DFT results

[PBEsol+U] HoTiGe (space group P4/nmm, #129), (001) face, film thickness 7.6 Å: calculated band gap = 0.00 eV
[HSE03] InGa2AlO6 (space group R-3, #148): calculated band gap = 4.18 eV
[HSE06+D3(BJ)] Fe3GeTe2 (space group P63/mmc), sheet, 1 layer: calculated band gap = 0.00 eV
[DFT-PBEsol] Fe2PtPd (space group P4/mmm, #123): calculated band gap = 0.00 eV
[HISS] RbScO2 (space group I-42d, #122): calculated band gap = 5.74 eV
[r2SCAN+SOC] NbCuSn (space group Pnma, #62), (001) face, film thickness 11.8 Å: calculated band gap = 0.00 eV
[DFT-HSE06] Sc2SbSe (space group R-3m, #166): calculated band gap = 0.00 eV
[DFT-HSE06] Sc3RuPt2 (space group P4/mmm, #123), (110) face, film thickness 9.3 Å: calculated band gap = 0.00 eV
[DFT-HSE06] YAuSi (space group Pnma, #62), (001) face, film thickness 7.7 Å: calculated band gap = 0.00 eV
[revM11] Ag2CdSiSeTe3 (space group Cm, #8): calculated band gap = 5.25 eV
[DFT-r2SCAN] TiMo8 (space group I4/mmm, #139), (110) face, film thickness 13.3 Å: calculated band gap = 0.00 eV
[optB88-vdW] Ba3Ca3As4P2 (space group R32, #155) (remark: doubtful: the gap is so narrow that the bands may be crossed or inverted): calculated band gap = 0.09 eV